Calculations on interstitial Ag in alpha-quartz SiO2 (P3221) (charge 0, spin 1/2, about C2 symmetry, nucleus: O with 2 Si at 1.63 to 1.64 Å and 1 Ag at 2.36 Å, 2.36 Å from the atom with the most spin, mean of 2 alike) with r²SCAN on HSE06 geometries (remark: this charge is never the stable one; in a test radical the isotropic part was over 25% off the all-electron value) yield an isotropic ¹⁷O hyperfine coupling a of -22.8 MHz and an axial ¹⁷O hyperfine coupling b (A∥ = a + 2b) of -1.87 MHz.

With r²SCAN on HSE06 geometries, we obtain for the Fe interstitial in monoclinic hafnium oxide (P21/c) (charge +2, spin 2, about Ci symmetry, nucleus: O with 4 Hf at 2.17 to 2.24 Å, 3.09 Å from the atom with the most spin, mean of 2 alike) (remark: in a test radical the isotropic part was over 25% off the all-electron value) an isotropic ¹⁷O hyperfine coupling a of -0.14 MHz and an axial ¹⁷O hyperfine coupling b (A∥ = a + 2b) of -0.48 MHz.